[ωB97M-V/SMD//B3LYP-D4] the aqueous cleavage of the Si-Si bond of SiH(OSiH3)(SiH3)-SiH3 (a cluster model of silicon's native oxide) by water (helped by H3PO4), 3 further explicit waters, etchant at 1 mol/L, associative path (remark: this method missed its lab check): electronic energy change from the isolated reactants to the product complex = -126.0 kJ/mol
[ωB97M-V/SMD//B3LYP-D4] Si–Ge bond cleavage in Si(GeH3)(OH)2-GeH3 (a cluster model of SiGe) by HF2⁻ in aqueous solution, 4 further explicit waters, etchant at 1 mol/L, associative path (remark: this method missed its lab check): electronic energy change from the isolated reactants to the product complex = -147.2 kJ/mol
[ωB97M-V/SMD//B3LYP-D4] aqueous cleavage of the Sn-O bond of Sn(OH)3-OGa(OH)2(H2O) (a cluster model of an oxide of In, Ga, Zn or Sn, such as IGZO or ITO) by H2O2 (keeping its O-O bond), 3 further explicit waters, etchant at 1 mol/L, a path on which the metal first binds the new group (remark: this method missed its lab check; includes the metal's uptake of water; the metal may hold too few waters; forms with a further bridge, which can be much lower, were left out): electronic energy change from the isolated reactants to the product complex = -118.8 kJ/mol
[ωB97M-V/SMD//B3LYP-D4] the aqueous cleavage of the Si-Ge bond of Si(OH)3-Ge(SiH3)3 (a cluster model of SiGe) by water, 3 further explicit waters, in pure water, associative path (remark: this method missed its lab check): electronic energy change from the isolated reactants to the product complex = -117.5 kJ/mol
[ωB97M-V/SMD//B3LYP-D4] Si–As bond breaking in the As-doped Si model cluster SiH2(OH)–AsH2 by NH2O⁻ in water, 3 further explicit waters, etchant at 1 mol/L, associative path (remark: this method missed its lab check): electronic energy change from the isolated reactants to the product complex = -126.2 kJ/mol
[ωB97M-V/SMD//B3LYP-D4] reaction of aqueous H2F3⁻ with the arsenic-doped oxide model cluster Si(OH)3-OAs(OH)2 that breaks the Si–O bond, 3 further explicit waters, etchant at 1 mol/L, associative path (remark: this method missed its lab check): electronic energy change from the isolated reactants to the product complex = -81.8 kJ/mol
[ωB97M-V/SMD//B3LYP-D4] Ga–N bond-breaking reaction of the GaN model cluster Ga(OH)2(H2O)-NHGa(OH)2(H2O) with AcOH in water, 3 further explicit waters, etchant at 1 mol/L, a path on which the metal first binds the new group (remark: this method missed its lab check; includes the metal's uptake of water; the metal may hold too few waters; forms with a further bridge, which can be much lower, were left out): electronic energy change from the isolated reactants to the product complex = -111.0 kJ/mol
[ωB97M-V/SMD//B3LYP-D4] Mo–O bond cleavage in MoO2(OH)-OMoO2OH (a cluster model of MoO3) by HF2⁻ in aqueous solution, 3 further explicit waters, etchant at 1 mol/L, a path on which the metal first binds the new group (remark: this method missed its lab check; includes the metal's uptake of water; the metal may hold too few waters; forms with a further bridge, which can be much lower, were left out): electronic energy change from the isolated reactants to the product complex = -130.1 kJ/mol